PBEsol+SOC run on L10 NiFe(110) slab [P4/mmm], 7.0 Å thin film finished: electron work function = 4.73 eV
HSE06 run on ScGeO, (100) slab, ca. 7 Å thick, in the ordered crystal's own setting, outermost Sc sites occupied by Bi (remark: doubtful) finished: electron work function = 4.30 eV
r2SCAN run on Pt2IrB2(001) slab [C2/m], 10.8 Å thin film finished: electron work function = 5.02 eV
PBEsol run on ScLa4, (110) slab, film thickness ~8 Å, {100}-oriented with respect to the parent cubic axes, Lu in place of the outermost La finished: electron work function = 2.90 eV
HSE06 run on Au6Pd2Cr(010) slab [C2/m], 7.9 Å thin film (remark: not the ground state) finished: electron work function = 4.85 eV
r2SCAN run on AlTi8(001) slab [I4/mmm], 5.9 Å thin film finished: electron work function = 3.83 eV
HISS run on pyrite lithium superoxide(001) slab, 7.2 Å thin film finished: electron work function = 5.80 eV
r2SCAN+SOC run on Au4HfMg3(110) slab [P4/mmm], 4.6 Å thin film finished: electron work function = 3.97 eV
HSE06 run on Mo4Ti(0001) slab [R-3m], 9.1 Å thin film finished: electron work function = 3.96 eV
r2SCAN+D3(BJ)-ATM run on Nb4W5 [I4/mmm], (100) surface, 4.8 Å film finished: electron work function = 3.86 eV
HSE06 run on AlWNbTi(110) slab [P4mm], 4.6 Å thin film finished: electron work function = 4.72 eV
PBEsol+D3(BJ) run on AuSn(110) slab [Pm-3m], 14.8 Å thin film finished: electron work function = 4.34 eV